Simulation summary

When the 12 non-hydroxyl O atoms (those within 4 Å of the defect) at interstitial H (charge -1; as a hydroxyl; nearest metals Zn at 2.5 Å, Zn at 2.5 Å, Zn at 2.7 Å, Ga at 2.8 Å and In at 3.1 Å) in amorphous InGaZnO_x (In/Ga/Zn molar ratio 1/1/2) is calculated with r2SCAN meta-GGA (remark: not checked against measurements; a learned potential made the glass; it may ionize in a larger cell; metals trap two of the electrons, and in HSE06 such forms are almost never as stable as charge +1; includes a lasting rearrangement of the glass; without the cell's charged background, about 0.2 eV higher per unit of positive charge), the average initial-state O 1s core-level binding energy shift relative to the same atoms in the defect-free structure is -0.19 eV. When an In atom (bonded to 6 O; 3.32 Å from the defect) at interstitial H (charge +1; as a hydroxyl; nearest metals In at 2.6 Å, Ga at 2.7 Å, In at 2.7 Å, In at 3.3 Å and In at 3.4 Å) in amorphous InGaZnO_x (In/Ga/Zn molar ratio 10/1/1) is calculated with LAK on r²SCAN geometries (remark: such values missed their lab check, which had only other elements; a learned potential made the glass; includes a lasting rearrangement of the glass; the sign means little, as η is near 1), the ¹¹⁵In nuclear quadrupole coupling constant (C_Q) is -203 MHz. When Au migration by the interstitial mechanism in α-Al2O3 [R-3c] (path: the lowest for long-range travel, charge +1) is calculated with r2SCAN meta-GGA (remark: not checked against measurements), the activation barrier for hopping is 1.24 eV, the migration volume ΔV$_{m}$ = ∂E$_{m}$/∂P is -0.1 Å^3, the dE_m/dε for in-plane biaxial strain, (001) plane (ε > 0 in tension) is -23 meV/%, the minimum strain derivative of the migration barrier over orientations, uniaxial stress along [100] (tensile strain positive) is -86 meV/% and the largest (most positive) strain coefficient of the migration energy among orientations, under uniaxial tension along [100] is 110 meV/%. We ran DD-PBE0 on r²SCAN geometries on an interstitial Au atom in fluorinated silicate glass (SiOF) containing 7% F (charge q = +2, E$_{F}$ − E$_{VBM}$ = E$_{g}$/2, mean of the per-cell minimum-energy sites) (remark: not checked against measurements; the glass is a bond-switching model) and found that its solution energy relative to an isolated Au atom is 3.35 eV.